First-principles data

Mg5ZnO6 (C2/m) (-3.6% uniaxial strain along [100]) was studied in GLLB-SC, where its hole effective mass (harmonic mean over directions) equals 2.103 mₑ.